Compound, Symmetry, Case, Functional, Remark, Result
wurtzite gallium nitride, P6_3mc, "iron-arsenic pair (Fe_Ga–As_N), charge -1, spin 2, about C1 symmetry, nucleus: Ga with 4 N at 1.91 to 1.96 Å, 3.15 Å from the atom with the most spin, mean of 2 alike", DD-PBE0 on HSE06 geometries, -, nuclear quadrupole coupling constant (NQCC) of gallium-69 -13.1 MHz; N↑ − N↓ in the atom's Voronoi cell 0.008 electrons
amorphous In-Ga-Zn oxide (In:Ga:Zn = 4:1:1), -, "O atom (bonded to 4 In; 3.28 Å from the defect) at an O vacancy holding one H (charge +1; as H on metal; the missing O was bonded to 4 In; nearest metals In at 2.1 Å, In at 2.3 Å, In at 2.5 Å, In at 2.6 Å and Ga at 3.3 Å)", DFT-r2SCAN, "not checked against measurements; a learned potential made the glass; without the cell's charged background, about 0.2 eV higher per unit of positive charge; with the core hole its sign may differ", "O 1s BE shift (initial state only) vs. mean O BE of the defect-free film 0.27 eV; O 1s binding energy shift in the initial-state approximation, relative to the same atom without the defect 0.09 eV"
Al(111) (clean surface), -, "ordered monolayer of the alcohol C10H5F17O (R-OH → RO* + ½ H2, R = 1H,1H,2H,2H-perfluorodecyl), surface density 3.63 molecules per nm², 1 in each cell", r2SCAN+rVV10 on rev-vdW-DF2 geometries, this kind of calculation missed its lab check; such changes were mostly too negative; a thicker slab binds a little more weakly, WF shift vs. uncoated substrate 0.02 eV
"thermal ALD of Co on Co(0001) from CoCp(CO)2, then HCOOH", -, "doses: 10 Pa for 2 s then 100 Pa for 10 s, with 5 s purges", a mean-field microkinetic model on rev-vdW-DF2 (worse than guessing on published processes), "this model missed its lab check; may miss an oxide, with no Hubbard U; the model has no sink for the precursor's carbon, so any that stays limits growth; no sign that the precursor is stable; rests on which adsorbates are assumed to crowd each other; the precursor may go on decomposing, so the real window may end far lower; the film may be impure", high-temperature end of the ALD window for a scan from 50 to 400 °C 400 °C
an O vacancy with added H near the interface of amorphous Al2O3 on amorphous InGaZnO4, -, 1.2 Å into the amorphous Al2O3 from interface 1, DFT-r2SCAN, one site in one model; the defect moves or rebonds away from this site; a lower structure may be missing; the passivant doesn't stay bonded at the defect; includes a wider rearrangement of the stack; its depth differs with its charge; not checked against measurements, "passivation reaction energy referenced to H2 molecules, with the Fermi level at mid-gap of amorphous InGaZnO4 (negative = exothermic) -1.30 eV"
dissociation of adsorbed CH3CH(CH3)OH into adsorbed CH3CH(CH3)O and H on I-precovered Mo(110) (5.3 I atoms per nm²), -, periodic surface cell of 1.12 square nanometres, r2SCAN+rVV10//rev-vdW-DF2, the same calculation in rev-vdW-DF2 missed its lab check on clean surfaces' barriers; any barrier to entering the layer is left out, E_TS relative to the gas-phase reactant -0.39 eV
hafnon (hafnium silicate), -, "tin dopant on a hafnium site (Sn_Hf), charge +1, spin 1/2, about C1 symmetry, nucleus: Si with 4 O at 1.61 to 1.66 Å, 2.94 Å from the atom with the most spin", r2SCAN on HSE06 geometries, -, N↑ − N↓ in the atom's Voronoi cell -0.005 electrons
alpha-cristobalite SiO2 (101) surface carrying 4.9 × 10¹⁴ single silanols/cm², -, "band of the torsion of OH bonded to Si (one mode per cell) at the reacting site after the step O-H* + SiMe3(OEt) → O-SiMe2(OEt)* + CH4, slab model with a cell area of 1.6 nm²", DFT-PBEsol, "not checked against measurements; the product may have lower forms; less sure, as it couples to atoms that were held; rough, from few k-points", "I_IR per cell (in-plane, x + y) 120 km/mol"
product complex for the gas-phase silylation reaction IrCl3 + SiHCl3 → Ir(SiCl3)Cl2 + HCl, -, S = 1, PW6B95-D3(BJ)//ωB97X-D3(BJ), not checked against measurements; a run didn't converge; strong spin-orbit coupling is left out, enthalpy relative to the separated reactants at 298 K -104.6 kJ mol⁻¹
pristine Cu2O (111) facet, -, "C atom (bonded to O and 2 C) of intact adsorbed hexafluoroacetylacetone (enol), adsorbate coverage of 0.81 per nm²", HSE06 ΔSCF on r2SCAN+rVV10 geometries, "not checked against measurements; another termination may be more stable; the surface is metastable, as it has a lower form; includes a rearrangement of the slab; at best metastable, as a reacted form is lower; less sure, as electrons probably drifted into a level that the hole pulls down", "C 1s binding energy shift relative to C bonded to O and 2 C in gas-phase Hhfac (heavy-atom neighbors at 1.31, 1.36 and 1.52 Å) -2.49 eV"
silver, Fm-3m, pure shear stress on the (111) plane in the [1-10] direction, DFT-r2SCAN, "this method missed its lab check; so low a stress is rough, and there may be a later peak", ideal shear strength τ_max (first peak of true stress vs. strain) 1.49 GPa; τ_ideal/G 0.081
crystalline MnCl2, R-3m, etch reaction MnCl2(s) + CF3COOH(g) → MnCl(CF3COO)(g) + HCl(g), rev-vdW-DF2//r2SCAN+rVV10, only r2SCAN+rVV10 has a lab check's verdict, energy of the overall reaction per atom removed 2.14 eV
gas-phase dissociative electron attachment e⁻ + BMe2(dmp) → BMe2⁻ + dmp, -, dmp: 3-dimethylaminopropyl, PBE0-D3(BJ)//ωB97X-D3(BJ), not checked against measurements, thermodynamic threshold (T = 0 K) 4.85 eV
Pt substituting for Ti in amorphous Ti42Si8N50, -, average over sites, PBEsol on r2SCAN geometries, not checked against measurements; a learned potential made the glass; some hops don't start from their lowest state; sites were chosen for an easy hop of the host's atom, migration energy for exchange with a neighbouring Ti vacancy 0.76 eV
cubic Sc2O3, Ia-3, "Rh on Sc's site, on the 8a site with 6 O neighbours at a mean 2.12 Å, in the growth that favours it most, with chemical potentials relative to the elements of 0 eV for Rh and -7.41 eV for Sc", r2SCAN with HSE06 band edges, an unsure finite-size correction; not checked against measurements, formation energy at the VBM for charge state -4 19.04 eV
AlI3(ad) → AlI2(ad) + I(ad) on Al/Ni-terminated NiAl(110) precovered with 7.5 × 10¹⁴ Cl atoms/cm², -, periodic surface cell of 0.94 square nanometres, rev-vdW-DF2, the saddle has no imaginary mode on a rigid slab, "TS Al···I distance (bond cleavage) 2.95 Å; Q_ads^TS (Bader, net) 0.35 e; zero-point energy correction to the forward activation energy -0.01 eV"
aqueous cleavage of the Si-B bond of SiF3-BH3⁻ (a cluster model of boron-doped silicon) by F⁻, -, "3 additional explicit H₂O, etchant at 1 mol L⁻¹, associative reaction path", DLPNO-CCSD(T)/CBS//B3LYP-D4 plus ωB97M-V/SMD solvation, this method missed its lab check; continuum solvation is poor at so high a charge, "Gibbs free energy of the reactant complex relative to the separated reactants at 25 °C 43.2 kJ mol⁻¹; ΔG_TS1 referenced to the separate reactants (Si–O bond making and H transfer, T = 25 °C) 106.0 kJ mol⁻¹; G(first intermediate, adduct) − G(separated reactants) at 25 °C 96.0 kJ mol⁻¹; relative Gibbs energy of TS2 (hydrogen transfer, 25 °C, separated reactants as zero) 147.3 kJ mol⁻¹; second-intermediate free energy referenced to the free reactants (adduct, 25 °C) 23.4 kJ mol⁻¹; Gibbs energy of the third transition state relative to the separated reactants (Si-F forms and Si-B breaks, 25 °C) 68.8 kJ/mol"
amorphous Al2O3 on bixbyite In2O3(001), -, Al atom (bonded to 3 O at 1.74 to 1.81 Å and 1 Al at 2.69 Å; 1.5 Å from the defect's centre; 0.9 Å into the amorphous Al2O3 from the interface) at an O vacancy (charge 0; 1.9 Å into the amorphous Al2O3 from the interface) in a stack, PBEsol ΔSCF on HSE06 geometries, atoms' shifts narrowly missed their lab check; one small model of the interface; the frozen core made Al's shifts 12% off in test molecules, defect-induced shift in the Al 2p binding energy of the same atom -0.72 eV; initial-state term of ΔE_B(Al 2p) relative to the same atom in the defect-free model 0.00 eV; final-state component of the Al 2p CLS vs. the same atom in the defect-free cell -0.72 eV
gaseous B(allyl)Cl2, -, name: (allyl)dichloroborane, binary-encounter-Bethe (BEB) theory on G0W0 levels//ωB97X-D3(BJ), not checked against measurements, electron kinetic energy at the ionisation cross-section peak (E_peak) 71 eV
monoclinic HfO2, P21/c, "Al on Hf's site next to interstitial Li, charge +1, spin 1/2, about C1 symmetry, nucleus: Li with 5 O at 1.88 to 2.08 Å, 1 Al at 2.41 Å and 2 Hf at 2.76 to 2.84 Å, part of the defect, 1.92 Å from the atom with the most spin", r2SCAN on HSE06 geometries, -, a_iso(⁷Li) -2.63 MHz; ⁷Li dipolar hyperfine coupling T (A∥ = a_iso + 2T) 1.87 MHz; e²qQ/h for ⁷Li 0.16 MHz; N↑ − N↓ in the atom's Voronoi cell -0.004 electrons
a (111) superlattice of perovskite CaTiO3 and CaHfO3, -, "2 and 2 cation planes in turn, stress-free, space group Pc", r2SCAN+rVV10, not checked against measurements, average Ca bond length 2.450 Å; minimum bond length around Ca 2.301 Å; effective co-ordination number of calcium 7; largest calcium shift from the ideal position 0.35 Å; average Ti bond length 1.971 Å; minimum bond length around Ti 1.935 Å
W self-diffusion along the coherent interface of W(001) with TiN(001), -, "periodic interface cell with 1:1 surface cells, 0° between the lattices, TiN strain 5.9% × 5.9%", RPBE, the same calculation in r2SCAN missed its lab check; an idealized interface, vacancy migration barrier along [010] (W vacancy) 2.35 eV; vacancy migration barrier along [-100] (W vacancy) 2.35 eV; activation energy for W self-interstitial migration along [010] 1.28 eV; activation energy for W self-interstitial migration along [-100] 1.28 eV
β-Ga2O3, C2/m, "Cl on O's site next to Mg on Ga's site, charge +1, spin 1/2, on the O site with 3 Ga at a mean 1.91 Å and the Ga site with 6 O at a mean 2.00 Å, about C1 symmetry, nucleus: O with 3 Ga at 1.84 to 1.95 Å, 3.08 Å from the atom with the most spin", DFT-HSE06, -, isotropic hyperfine interaction with the oxygen-17 nucleus -3.26 MHz; anisotropic part b of the ¹⁷O hyperfine interaction (A∥ = a_iso + 2b) -3.55 MHz; oxygen-17 quadrupole coupling constant (QCC) 4.68 MHz; EFG asymmetry (V_xx − V_yy)/V_zz 0.46; N↑ − N↓ in the atom's Voronoi cell 0.018 electrons; local s-channel spin population (PAW-sphere projection) 0.001 electrons
a-In–Ga–Zn–O with cation ratio In:Ga:Zn = 3:2:1, -, "O atom (bonded to 3 In; to 4 In without the defect; 3.94 Å from the defect) at interstitial H (charge +1; as a hydroxyl; nearest metals Ga at 2.5 Å, In at 2.7 Å, Zn at 2.8 Å, Ga at 3.1 Å and In at 3.1 Å)", LAK on r2SCAN geometries, such values missed their lab check; a learned potential made the glass; includes a lasting rearrangement of the glass, ¹⁷O quadrupolar coupling constant C_Q 3.90 MHz